DFT results

According to HSE06 ΔSCF on r2SCAN geometries, an In atom (neighbours O at 2.04, 2.04, 2.10, 2.20 and 2.59 Å; nearest metal Zn at 3.00 Å; 2.74 Å from the defect) at an O vacancy (charge +2; the missing O was bonded to 4 In; nearest metals In at 2.6 Å, In at 2.7 Å, In at 2.7 Å, In at 2.8 Å and Zn at 3.4 Å) in amorphous In-Zn-O with In:Zn = 1:1 (remark: not checked against measurements; a learned potential made the glass; includes a lasting rearrangement of the glass; without the cell's charged background, about 0.2 eV higher per unit of positive charge) has an In 3d core-level binding energy shift relative to the In average in the defect-free film of 0.55 eV.
At the rev-vdW-DF2//r2SCAN+rVV10 level, the reaction O-Zr(C5H5)(NMe2)2* + H2O → O-Zr(C5H5)(NMe2)(OH)* + HNMe2 (co-reactant's ligand exchange; following O-H* + ZrCp(NMe2)3 → O-Zr(C5H5)(NMe2)2* + HNMe2; the grafted Zr is bonded to two O and one OH of the surface) on hydroxylated HfO2(001) of the monoclinic phase, with 7.6 bridging OH groups per nm² (slab area 1.06 nm² per cell) (remark: r2SCAN+rVV10 missed its lab check on barriers; a higher saddle may lie on the way; the barrier may be largely the molecule's release from another site; the path ends above the lowest product, and the step's own rise may be far lower) shows an overall activation energy (maximum energy increase from any state to any later state, including desorption) of 0.82 eV.
According to ωB97M-V//ωB97X-D3(BJ), the gas-phase dissociation ScEt2(NH2)⁺ → ScEt2⁺ (rearranged) + NH2 (remark: not checked against measurements) has a fragmentation energy at 0 K of 2.44 eV.
At the r2SCAN with semicore states level, an O atom (bonded to 2 In and 1 Zn at 1.90 to 2.10 Å) in a-InGaZnO (In:Ga:Zn = 3:2:1) (quenched, defect-free, sample ID 6) (remark: such values missed their lab check; a learned potential made the glass) shows an oxygen-17 quadrupolar coupling C_Q of 4.48 MHz.
According to r2SCAN+rVV10, RuO4 adsorbed on a free monolayer of h-BN (coverage 0.74 per nm², intact) has a minimum nonbonded O(ads)···B(surf) distance of 2.91 Å and a maximum adsorption-induced Ru–O bond length change of 0.003 Å.
At the r2SCAN+rVV10 level, SrZrO3 perovskite (2 Nd_Sr + 1 Sr vacancy per 8 f.u.) (most stable configuration found, stress-free, Pm symmetry) (remark: not checked against measurements) shows a mean bond distance around Nd of 2.521 Å, a shortest bond distance involving neodymium of 2.388 Å, a CN_eff(Nd) of 7.9, a maximum Nd displacement from the ideal position of 0.32 Å, a mean bond distance around Sr of 2.644 Å and a shortest bond distance involving strontium of 2.450 Å.
At the RPBE//rev-vdW-DF2 level, ring cleavage of surface-bound cyclo[CCCHCCH(O)CH] to give the open-chain species CHCCCHCCHO* on Ir(100) shows an activation energy from the adsorbed reactant of 0.58 eV.
At the r2SCAN ΔSCF on r2SCAN+rVV10 geometries level, a surface Ta atom (bonded to H and 10 Ta; level with the adsorbate-free surface's top heavy atom; one of 2 alike) beside the adsorbed product of the step SiH4 → SiH3* + H* on bare Ta(110) surface (surface coverage 0.81 nm⁻²) (remark: its lab check passed, but had no case like this; the product may have lower forms) shows a Ta 4f7/2 binding energy (referenced to the Fermi level, calibrated to one measured line) of 21.89 eV, a XPS chemical shift of Ta 4f7/2 from the substrate component of 0.32 eV, an initial-state Ta 4f7/2 chemical shift referenced to the substrate signal of 0.40 eV and a relaxation contribution to the Ta 4f7/2 chemical shift with respect to the substrate peak of -0.08 eV.